DFT-r2SCAN gives ZnNiCr4S8 in F-43m (remark: has imaginary modes) a most imaginary phonon frequency of -60 cm-1 and a highest phonon frequency of 396 cm-1.